| Compound | System | Method | Remark | Transition-state Bader charge of the reacting Cu atom [e] | Transition-state Bader charge of the reacting C atom [e] | Transition-state Bader charge of the reacting H atom [e] |
|---|---|---|---|---|---|---|
| Cu(111) (clean surface) | reaction Hf(NMe2)4 → C8H23HfN4* + H* (by C-H scission; Hf(NMe2)4 = tetrakis(dimethylamido)hafnium) at a full inhibitor layer of hexafluoroacetylacetone (enol) (bound by Hhfac → C5HO2F6* + ½ H2; 2.7 per nm²), 1.48 nm² cell | r2SCAN+rVV10 | the inhibitors move aside, over an unknown barrier | 0.07 | 0.58 | -0.21 |